crystal	symmetry	system	method	remark	result
orthorhombic Sc₃As₂S	Immm, No. 71	(010) face, 5.3-Å-thick slab	hybrid DFT (HSE06)	-	computed energy gap 0.0 eV
tetragonal Cs₂SrMgBi₂	P4̄m2, No. 115	neutral interstitial Bi, 24-site supercell, all Δμ = 0 relative to the elemental phases	hybrid DFT (HSE06)	doubtful: it includes the strain energy of another functional's geometry	formation energy 0.7 eV